Compound & Space group & Case & Method & Remark & Result \\
\hline
monoclinic ordered ZnSnSb1.5As0.5 & C2 & n-type carriers & HSE06 + spin-orbit coupling & - & S at carrier concentration 1e+18 cm⁻³ and T = 900 K -218 μV/K; S at carrier concentration 1e+19 cm⁻³ and T = 900 K -274 μV/K; S at carrier concentration 1e+20 cm⁻³ and T = 900 K -149 μV/K \\
hexagonal Ba(ClO4)2·3H2O & P6_3/m & hole transport & r2SCAN + spin-orbit coupling & The holes are so heavy that they may hop rather than move in bands, which the calculation assumes & S at carrier concentration 1e+18 cm⁻³ and T = 900 K 856 μV/K; S at carrier concentration 1e+19 cm⁻³ and T = 900 K 658 μV/K; S at carrier concentration 1e+20 cm⁻³ and T = 900 K 459 μV/K; S at carrier concentration 1e+21 cm⁻³ and T = 900 K 260 μV/K \\
monazite-type BiPO4 & P21/c & holes & HSE06 + spin-orbit coupling & - & S at carrier concentration 1e+18 cm⁻³ and T = 900 K 821 μV/K; S at carrier concentration 1e+19 cm⁻³ and T = 900 K 623 μV/K; S at carrier concentration 1e+20 cm⁻³ and T = 900 K 425 μV/K; S at carrier concentration 1e+21 cm⁻³ and T = 900 K 232 μV/K \\
rhombohedral AgLaSeS & R-3m & hole transport & HSE06 + spin-orbit coupling & - & S at carrier concentration 1e+18 cm⁻³ and T = 900 K 777 μV/K; S at carrier concentration 1e+19 cm⁻³ and T = 900 K 579 μV/K; S at carrier concentration 1e+20 cm⁻³ and T = 900 K 381 μV/K; S at carrier concentration 1e+21 cm⁻³ and T = 900 K 190 μV/K \\